Simulation summary

Task: estimate the TASK result for interstitial copper near the Si(001)/SiO₂ interface (model 2) (2.7 Å into the Si from interface 1, bonded to 1 O + 6 Si at charge +1, bonded to 1 O + 1 Si at charge -1) (remark: one site in one model; a metastable level in HSE06).
Answer: transition level above valence band of Si (+1/0) 0.89 eV